{"formula": "Nb2SbO7F", "sg": "Cmmm", "xc": "PBEsol", "ΔE_f [eV atom⁻¹]": -2.41}
{"formula": "SnGa3La4", "sg": "Pmm2", "xc": "HSE06", "density of states N(E) averaged over approximately E_F ± 0.4 eV [states/eV per atom]": 0.706}
{"formula": "ZnCd2S2Te(11-20) surface", "sg": "P3m1", "case": "6.2 Å thick layer", "xc": "HSE03+SOC", "calculated minimum direct band gap [eV]": 2.141}
{"formula": "WCo3Al2", "sg": "P4/mmm", "case": "(110) surface, 3.9 Å film", "xc": "r2SCAN", "work function φ [eV]": 4.73}
{"formula": "ZnSb2(001) surface", "sg": "P21/c", "case": "4.3 Å thick layer", "xc": "HSE06", "specific surface energy [J/m²]": 0.42}
{"formula": "MnTl2SiSe4(100) surface", "sg": "I-42m", "case": "4.0 Å thick layer", "xc": "PBEsol+SOC", "remark": "not the ground state", "maximum local spin moment [μB]": 4.238, "maximum magnitude of the site-projected orbital moment [μB]": 0.020}
{"formula": "TaLaMg2N4", "sg": "Pmn21", "xc": "r2SCAN", "calculated largest spacing between adjacent energy levels near the Fermi level [eV]": 2.784, "calculated HOMO-LUMO gap [eV]": 2.784}
{"formula": "Ag2CuSnSe4", "sg": "I-42m", "case": "neutral Ag-on-Sn antisite, 32-atom cell", "xc": "HISS", "density of states N(E) averaged over approximately E_F ± 0.4 eV [states/eV per atom]": 0.464}